- amorphous InGaZnO4 with one O atom replaced by Cl, on O site, pre-defect bond distances 1.97 Å to Zn and 2.06/2.20/2.21 Å to In: HSE06 (remark: a learned potential made the glass; not checked against measurements; one site in one model) Fermi level, counted upwards from the conduction band minimum, at which the ion takes two electrons and parts into a neutral O vacancy and a distant ion (charge +1) -0.11 eV
- substitutional F at the O site in a-InGaZnO with In:Ga:Zn = 1:4:1, Ga–O bond distances of 1.80, 1.81 and 2.03 Å at this oxygen site before the defect is introduced: HSE06 (relaxed in HSE06) (remark: a learned potential made the glass; not checked against measurements; one site in one model) Fermi level, counted upwards from the conduction band minimum, at which the ion takes two electrons and parts into a neutral O vacancy and a distant ion (charge +1) -0.18 eV
- F dopant at the O site of amorphous Ga-Zn-O with cation ratio Ga:Zn = 1:1, O site, d(Ga–O) = 1.84, 1.86 Å and d(Zn–O) = 1.94 Å in the defect-free cell: r2SCAN (remark: a learned potential made the glass; not checked against measurements; one site in one model) Fermi level, counted upwards from the conduction band minimum, at which the ion takes two electrons and parts into a neutral O vacancy and a distant ion (charge +1) 0.34 eV
- substitutional F at the O site in a-InGaZnO with In:Ga:Zn = 4:1:1, at the oxygen site with four indium nearest neighbours at 2.05, 2.18, 2.26 and 2.46 Å prior to defect formation: HISS (remark: a learned potential made the glass; not checked against measurements; one site in one model) Fermi level, counted upwards from the conduction band minimum, at which the ion takes two electrons and parts into a neutral O vacancy and a distant ion (charge +1) 0.76 eV